Mg14AlCd [P-6m2] by DFT-PBE => E_form -0.02 eV atom⁻¹
LiCaPb [P-6m2, no. 187] by DFT-r2SCAN => E_form -0.60 eV atom⁻¹
TaNS [C2/m, no. 12] by SevenNet-l3i5 (machine-learned potential) (remark: doubtful: it relaxed to a cell whose proportions differ from the given one's by over 8%) => E_form -0.85 eV atom⁻¹
ordered Mg0.5Zn0.5Se [P3m1, no. 156] by DFT-r2SCAN => E_form -1.14 eV atom⁻¹